Computed values

Calculations on CHCCHCHCCH(ads) on Mo(111) with optB88-vdW//rev-vdW-DF2 (remark: the same calculation in rev-vdW-DF2 missed its lab check on binding energies) yield a harmonic free energy of adsorption at 10 Pa (200 °C) of -5.29 eV, a harmonic free energy of adsorption at 10 Pa (300 °C) of -4.95 eV and a harmonic free energy of adsorption at 10 Pa (400 °C) of -4.62 eV.